| compound | space group | method | result |
|---|---|---|---|
| monoclinic Ba6Rh2Au | C2/m, #12 | r2SCAN | bare intraband plasma frequency ħω_p 1.91 eV; minimum unscreened ħω_p over polarizations 1.73 eV; energy of the lowest-lying plasmon 7.84 eV; total solar absorptance of an opaque surface 54 %; visible light transmittance of a 10 nm film 46 %; spectral extent of optical hyperbolicity 0.00 eV |
| tetragonal Ca2MgIr4Ge3 | P-4m2, #115 | r2SCAN | bare intraband plasma frequency ħω_p 3.65 eV; minimum unscreened ħω_p over polarizations 3.50 eV; energy of the lowest-lying plasmon 17.24 eV; total solar absorptance of an opaque surface 44 %; visible light transmittance of a 10 nm film 24 %; spectral extent of optical hyperbolicity 0.00 eV |
| hexagonal Ca2Au3Ga6 | P-62m, #189 | r2SCAN | bare intraband plasma frequency ħω_p 4.08 eV; minimum unscreened ħω_p over polarizations 3.46 eV; energy of the lowest-lying plasmon 12.06 eV; plasmonic quality factor −ε1/ε2 at 633 nm 0.25; total solar absorptance of an opaque surface 35 %; visible light transmittance of a 10 nm film 24 % |
| hexagonal MgAl5 | P-6m2, #187 | r2SCAN | bare intraband plasma frequency ħω_p 9.57 eV; minimum unscreened ħω_p over polarizations 9.34 eV; energy of the lowest-lying plasmon 15.10 eV; plasmonic quality factor −ε1/ε2 at 633 nm 3.1; total solar absorptance of an opaque surface 8 %; visible light transmittance of a 10 nm film 9 % |